Calculated properties

PBEsol ΔSCF on r2SCAN geometries predicts that Mg on Zn's site next to a vacancy of Zn in InGaZnO4 [P2/m] (Ga and Zn ordered in rows, charge -2, atom: Ga with 5 O at 1.87 to 2.03 Å, 3.1 Å from the defect) (remark: such values missed their lab check, which had only other elements) has a core-level Ga 2p binding-energy shift (relative to the perfect crystal) of -0.90 eV.